{"compound": "freestanding (111)-oriented monoclinic HfO2 (P21/c) thin film with a thickness of 5 cation layers", "system": "3 H2O adsorbed on each surface per 49 Å² cell", "method": "r²SCAN+rVV10", "remark": "not checked against measurements", "mean d(M–OH) for surface OH bonded to 2 cations [Å]": 2.13, "average Bader charge on surface OH groups coordinated to 2 metal atoms [e]": -0.68, "average bond length d_avg between surface H2O and its 1 coordinating cation [Å]": 2.31, "mean QTAIM charge of surface H2O with 1 nearest-neighbour cation [e]": 0.02}